formula; symmetry; method; surface formation energy [J/m²]
Ag3SnTe3(2-1-16) surface; R-3; r2SCAN+rVV10; 0.42